{"compound": "the aqueous cleavage of the Si-N bond of Si(NHSiH3)(NH2)2-NHSiH3 (a cluster model of silicon nitride) by OH⁻", "system": "3 further explicit waters, etchant at 1 mol/L, an alternative to the lowest path found, associative path", "method": "r2SCAN-D4/SMD//B3LYP-D4", "remark": "this method missed its lab check; ωB97M-V's Si-N barriers are far below those from measured etch rates", "Gibbs energy barrier at 25 °C (largest rise from the reactants or any minimum reached first) [kJ/mol]": 55.8}
{"compound": "aqueous cleavage of the Si-C bond of Si(OH)3-CH2OH (a cluster model of a low-k film, as made or after a plasma) by water", "system": "3 further explicit waters, in pure water, associative path", "method": "DLPNO-CCSD(T)/CBS//B3LYP-D4 plus ωB97M-V/SMD solvation", "remark": "this method missed its lab check", "Gibbs energy barrier at 25 °C (largest rise from the reactants or any minimum reached first) [kJ/mol]": 176.4, "log10 of the Eyring rate per bond in s⁻¹ (25 °C, in pure water)": -18.1}
{"compound": "Ge–H bond cleavage in the germanium cluster model Ge(GeH3)2(OH)-H by OH⁻ in aqueous solution", "system": "3 further explicit waters, etchant at 1 mol/L, an alternative to the lowest path found, associative path", "method": "ωB97M-V/SMD//B3LYP-D4", "remark": "this method missed its lab check; ωB97M-V's barriers for Ge and SiGe are far above those from measured etch rates", "Gibbs energy barrier at 25 °C (largest rise from the reactants or any minimum reached first) [kJ/mol]": 106.7}
{"compound": "the aqueous cleavage of the Si-Si bond of SiH(GeH3)2-SiH3 (a cluster model of SiGe) by HF2⁻", "system": "3 further explicit waters, etchant at 1 mol/L, associative path", "method": "r2SCAN-D4/SMD//B3LYP-D4", "remark": "this method missed its lab check", "Gibbs energy barrier at 25 °C (largest rise from the reactants or any minimum reached first) [kJ/mol]": 116.8, "log10 of the Eyring rate per bond in s⁻¹ (25 °C, 1 mol/L of etchant)": -7.7}